[PET-OMat-S (machine-learned potential)] C54 TiSi₂ (space group Fddd), Hf_Ti, 1 out of 12: energy of substitution = 0.46 eV
[PBE] alpha-Si₃N₄, C_N (site 4 of 4), 1 out of 16 (remark: doubtful: it includes the strain energy of another functional's geometry): energy of substitution = 3.93 eV
[PBE] orthorhombic Al₄CuW (space group Cmme), Fe_Cu, 1 out of 6 (remark: doubtful: it includes the strain energy of another functional's geometry): energy of substitution = -0.75 eV
[PET-OMAD-S (machine-learned potential)] tetragonal NbHfC₂ (space group P4/mmm), Ti_Hf, 1 out of 8: energy of substitution = 0.21 eV
[r²SCAN] Cu2Al3 (space group I4/mmm), Ge substituting for Al (next to 8 Al and 4 Cu), 1 in 15: energy of substitution = 0.58 eV
[PBEsol] tetragonal PtBaSi₃ (space group I4mm), La_Ba, 1 out of 5: energy of substitution = -1.11 eV
[PBEsol] tetragonal ordered PbS₀.₅Se₀.₅ (space group P4mm), Ag_Pb (next to 2 S and 4 Se), 1 out of 16: energy of substitution = 1.46 eV
[PBEsol] tetragonal Cr₂ThSi₂ (space group I4/mmm), Hf_Th, 1 out of 5: energy of substitution = 0.80 eV